Ga2Ta3Zr in No. 42 by PET-OMAD-S (machine-learned potential) => lowest zone-center optical phonon frequency (negative if imaginary) 80.19 1/cm
AsCu4Ge3La2 in No. 99, Zn_Ge (site 1 of 3), 1 in every 9 substituted by PBEsol => N(E) within ~0.4 eV of EF 0.297 states/eV per atom